DFT results

Crystal  Space group  Functional  Remark  EB of the lowest-lying direct exciton [eV]  Optical gap (lowest bright exciton) [eV]  Refractive index n at 589 nm with electron-hole interaction
LuSi2TaO8  I-4m2  HSE06+BSE  doubtful  0.898  4.451  2.062